Simulation summary

According to PET-OMAD-S (machine-learned potential), Ga5P4As in R3m (+4.5% shear strain between [0001] and [1-100]) has an E_strained − E_unstrained of 4.919 meV per atom and a shearing stress of 1.657 GPa.
At the PBEsol level, LiZr2S4 in C2/m (-3.6% biaxial strain in the (100) plane, other dimensions held) shows a DOS within ~0.2 eV of E_F of 0.268 states/eV per atom, an E_strained − E_unstrained of 29.60 meV per atom and a mean in-plane stress σ_∥ (positive = tensile) of -7.263 GPa.
According to GW (G0W0 from PBE), AlP in P63mc (on the lattice of AlAs) has a theoretical bandgap of 2.8 eV. As measured, unstrained AlP (phase not stated) has a band gap of 2.5 eV (rounded value).
At the AM05 level, In3O6Sc in #164 (remark: doubtful) shows a reciprocal of the direction-averaged inverse hole effective mass of 2.427 m₀.
According to GFN1-xTB (tight binding), wurtzite gallium monoarsenide in #186 ((10-10) in-plane biaxial strain of -1%) has a lowest q = 0 optical phonon frequency ν_opt (minus sign if imaginary) of 44.93 cm^-1.
At the PBE+U level, FeGe4O16Zn7 in #2 shows a net magnetic moment μ of 0.1 Bohr magnetons per atom.
At the PBE level, AuNiPdSn in #156 ((11-20) in-plane biaxial strain of -2%) (remark: doubtful: the k-mesh, or the interpolation on it, may be too coarse) shows a DOS within ~0.2 eV of E_F of 0.492 states/eV per atom.
At the GFN1-xTB (tight binding) level, HfN6Ti5 in #2 ((100) in-plane biaxial strain of +2.4%) shows a volume per atom of 10 Å3/atom.